Simulation summary

When Ca₂OS [Pmma] is calculated with HSE06, the computed band gap is 2.0 eV.

When Pd₂PtV₃ [P4/mmm] is calculated with PBEsol (remark: doubtful), the elastic constant C33 is 378.2 GPa.

When Ag2AsOF5 [Imm2] (+1% biaxial strain in the (001) plane) is calculated with HSE06, the lattice constant a is 6.413 Å, the lattice constant b is 7.925 Å, the lattice constant c is 6.418 Å, the density is 4.090 g/cm³, the mean distance to the nearest neighbour is 1.860 Å and the shortest distance from F to its first shell of neighbours is 1.769 Å.

We ran PBEsol on HgK₂SiTe₄ [I4̄2m] ([001] axis strained uniaxially by -0.75%) and found that its mean electron effective mass is 0.28 m_e.

We ran r2SCAN on GaVZn [P6₃/mmc] (at 6 GPa) (remark: doubtful) and found that its volume is 14 Å³/atom.

We ran r2SCAN on GaInSe₃TeZn [P1] ([100] axis strained uniaxially by -1.2%) and found that its volume is 28 Å³/atom.

We ran PBEsol on NaCoC4O4 [I-4m2] and found that its computed band gap is 3.5 eV.

When GeMg₄O₈Si [F4̄3m] (-1.5% isotropic strain within the (001) plane) is calculated with HSE06, the volume is 9 Å³/atom.